Simulation summary

According to DFT-PBEsol, Ba2ScBiSn2O9 [Cmmm] has a volume of 14 Å³/atom. At the SevenNet-l3i5+D3(BJ) (machine-learned potential) level, Sc2CF2 [R-3m] shows a volume of 13 Å³/atom. At the DFT-HSE06 level, Fe6 Ir1 Pt1 Ti8 [I4/mmm] (-2% biaxial strain in the (110) plane) shows a volume of 13 Å³/atom. According to rVV10, Ge4 H8 N2 S2 [C2/c] has a volume of 14 Å³/atom.